DFT results

Nb2HfC3 (10-10) surface (P-3m1), film 5.5 angstroms in thickness | DFT (PBEsol) | work function φ 4.30 eV